Computed values

| Compound | Space group | Case | Theory | Result |
|---|---|---|---|---|
| TiTaO4 | P21/c | - | r²SCAN | unit-cell edge length a 5.606 Å; cell parameter along the b axis 4.715 Å; c-axis lattice parameter 5.637 Å |
| Cu3Ga3Se2Te4 | C2 | - | HSE06 | unit-cell edge length a 35.58 Å; cell parameter along the b axis 5.948 Å; c-axis lattice parameter 5.919 Å; lattice parameter β (conventional cell) 99.22 degrees |
| wurtzite gallium monoarsenide | - | Ti incorporated on the Ga sublattice, 1 out of 24 | r²SCAN | unit-cell edge length a 4.001 Å; c-axis lattice parameter 6.597 Å; mean dopant–neighbour distance over the 4 closest atoms 2.504 Å; lattice volume change on a per-atom basis 0.582 % |
| TiZrSeTe3 | Pm, No. 6 | In incorporated on the Ti sublattice, 1 out of 4 | r²SCAN+D3(BJ) | unit-cell edge length a 6.601 Å; cell parameter along the b axis 3.882 Å; c-axis lattice parameter 6.678 Å; mean dopant–neighbour distance over the 6 closest atoms 2.902 Å; lattice volume change on a per-atom basis 2.628 % |
| Cd8S4SeTe3 | Pm, No. 6 | O incorporated on the S sublattice (site 2 of 4), 1 out of 8 | r²SCAN | unit-cell edge length a 10.27 Å; cell parameter along the b axis 4.328 Å; c-axis lattice parameter 10.29 Å; mean dopant–neighbour distance over the 4 closest atoms 2.278 Å; lattice volume change on a per-atom basis -2.619 % |
| Ti3Ta4SiC4 | P3m1 | - | r²SCAN | unit-cell edge length a 3.083 Å; c-axis lattice parameter 18.76 Å |
| Zn2Au2Ti | Cmcm, No. 63 | - | r²SCAN | unit-cell edge length a 4.222 Å; cell parameter along the b axis 17.39 Å; c-axis lattice parameter 4.317 Å |
| Ru2YbP2 | I4/mmm, No. 139 | - | r²SCAN | unit-cell edge length a 4.029 Å; c-axis lattice parameter 9.592 Å |
| indium titanate | Cmcm, No. 63 | F incorporated on the O sublattice (2-fold site), 1 out of 30 | r²SCAN | unit-cell edge length a 3.888 Å; cell parameter along the b axis 10.70 Å; c-axis lattice parameter 10.37 Å; mean dopant–neighbour distance over the 2 closest atoms 2.153 Å; lattice volume change on a per-atom basis 1.023 % |
| Al3CuNi2 | P4/mmm, No. 123 | - | r²SCAN | unit-cell edge length a 2.890 Å; c-axis lattice parameter 8.690 Å; density 5.992 g/cm3; ⟨dNN⟩ 2.487 Å; min. internuclear distance 2.469 Å |
| BeZnSn2As4 | I-4 | Pb substituting for Sn (site 1 of 2), 1 in 10 | r²SCAN | unit-cell edge length a 5.740 Å; c-axis lattice parameter 11.57 Å; mean dopant–neighbour distance over the 4 closest atoms 2.712 Å; lattice volume change on a per-atom basis 0.506 % |
| AgScRb2F6 | Fm-3m, No. 225 | - | r²SCAN | unit-cell edge length a 8.822 Å |
| Ni3La2MgSb4 | P-4m2, No. 115 | - | r²SCAN | unit-cell edge length a 4.523 Å; c-axis lattice parameter 10.56 Å |
| InGa3N4 | Pmm2 | O substituting for N (next to 2 Ga and 2 In), 1 in 16 | r²SCAN | unit-cell edge length a 3.256 Å; cell parameter along the b axis 6.582 Å; c-axis lattice parameter 4.642 Å; mean dopant–neighbour distance over the 4 closest atoms 2.103 Å; lattice volume change on a per-atom basis 0.877 % |
| MgZn4Se4Te | Cm | - | HSE06 | unit-cell edge length a 13.72 Å; cell parameter along the b axis 4.132 Å; c-axis lattice parameter 10.12 Å; density 4.860 g/cm3; ⟨dNN⟩ 2.494 Å; lattice parameter β (conventional cell) 119.7 degrees |
| Ru2La3 | R-3c, No. 167 | K incorporated on the La sublattice, 1 out of 18 | r²SCAN | unit-cell edge length a 7.331 Å; c-axis lattice parameter 18.57 Å; mean dopant–neighbour distance over the 4 closest atoms 3.392 Å; lattice volume change on a per-atom basis 0.872 % |
| Ag8Ca3 | Im-3m, No. 229 | Au incorporated on the Ag sublattice (6-fold site), 1 out of 32 | r²SCAN | unit-cell edge length a 9.919 Å; mean dopant–neighbour distance over the 6 closest atoms 2.800 Å; lattice volume change on a per-atom basis -0.134 % |
| NbZr4HfN6 | P3m1, No. 156 | S incorporated on the N sublattice (site 5 of 6), 1 out of 18 | r²SCAN | unit-cell edge length a 3.245 Å; c-axis lattice parameter 15.92 Å; mean dopant–neighbour distance over the 6 closest atoms 2.518 Å; lattice volume change on a per-atom basis 2.965 % |
| La2GaN3 | C2/c | Ge substituting for Ga, 1 in 4 | r²SCAN | unit-cell edge length a 5.673 Å; cell parameter along the b axis 10.99 Å; c-axis lattice parameter 12.00 Å; mean dopant–neighbour distance over the 4 closest atoms 1.874 Å; lattice volume change on a per-atom basis -0.086 % |
| Y5Ag | P4/mmm | Ta substituting for Y (site 1 of 3), 1 in 20 | r²SCAN | unit-cell edge length a 3.559 Å; c-axis lattice parameter 13.89 Å; mean dopant–neighbour distance over the 12 closest atoms 3.431 Å; lattice volume change on a per-atom basis -3.300 % |
| ZnRh2Ir | I4/mmm, No. 139 | Pt incorporated on the Ir sublattice, 1 out of 8 | r²SCAN | unit-cell edge length a 3.822 Å; c-axis lattice parameter 7.554 Å; mean dopant–neighbour distance over the 12 closest atoms 2.703 Å; lattice volume change on a per-atom basis 0.233 % |
| ordered In0.625Ga0.375P | R3m, No. 160 | - | HSE06 | unit-cell edge length a 4.057 Å; c-axis lattice parameter 79.78 Å |
| GaPdZr2 | P4/mmm, No. 123 | - | r²SCAN | unit-cell edge length a 3.062 Å; c-axis lattice parameter 7.826 Å; density 8.117 g/cm3; ⟨dNN⟩ 2.914 Å; min. internuclear distance 2.911 Å |
| MgCdZn2Te4 | R3m | Bi substituting for Te (next to 1 Cd and 3 Zn), 1 in 16 | r²SCAN | unit-cell edge length a 4.448 Å; c-axis lattice parameter 44.32 Å; mean dopant–neighbour distance over the 4 closest atoms 2.757 Å; lattice volume change on a per-atom basis 0.434 % |
| Ni5AuSe8 | I-4m2, No. 119 | Bi incorporated on the Se sublattice (next to 1 Au and 3 Ni), 1 out of 16 | r²SCAN | unit-cell edge length a 7.203 Å; c-axis lattice parameter 10.17 Å; mean dopant–neighbour distance over the 4 closest atoms 2.652 Å; lattice volume change on a per-atom basis 1.687 % |
| chalcopyrite-type zinc tin diphosphide | - | Pd incorporated on the Zn sublattice, 1 out of 8 | r²SCAN | unit-cell edge length a 5.640 Å; c-axis lattice parameter 11.33 Å; mean dopant–neighbour distance over the 4 closest atoms 2.337 Å; lattice volume change on a per-atom basis -0.155 % |
| Zn3Hg3S2Se4 | P3m1, No. 156 | Al incorporated on the Zn sublattice (site 2 of 3), 1 out of 12 | r²SCAN | unit-cell edge length a 4.112 Å; c-axis lattice parameter 20.61 Å; mean dopant–neighbour distance over the 4 closest atoms 2.448 Å; lattice volume change on a per-atom basis 0.998 % |
| Co3RuSr2Ge4 | C222, No. 21 | Au incorporated on the Co sublattice (site 2 of 3), 1 out of 9 | r²SCAN | unit-cell edge length a 5.878 Å; cell parameter along the b axis 5.880 Å; c-axis lattice parameter 10.61 Å; mean dopant–neighbour distance over the 4 closest atoms 2.537 Å; lattice volume change on a per-atom basis 2.361 % |
| Pd2Pt5Mg | C2/m, No. 12 | In incorporated on the Pd sublattice, 1 out of 8 | r²SCAN | unit-cell edge length a 5.547 Å; cell parameter along the b axis 5.547 Å; c-axis lattice parameter 8.395 Å; mean dopant–neighbour distance over the 12 closest atoms 2.816 Å; lattice volume change on a per-atom basis 0.915 % |
| HgCu2GeS2Se2 | C2, No. 5 | - | r²SCAN | unit-cell edge length a 12.11 Å; cell parameter along the b axis 5.641 Å; c-axis lattice parameter 5.656 Å |
| 4H-zinc(II) sulfide | P63mc, No. 186 | Nb incorporated on the Zn sublattice (site 2 of 2), 1 out of 16 | r²SCAN | unit-cell edge length a 3.834 Å; c-axis lattice parameter 12.50 Å; mean dopant–neighbour distance over the 4 closest atoms 2.450 Å; lattice volume change on a per-atom basis 1.631 % |
| cesium tetrafluoroaurate(III) | C2/m, No. 12 | - | r²SCAN | unit-cell edge length a 8.551 Å; cell parameter along the b axis 12.68 Å; c-axis lattice parameter 5.386 Å |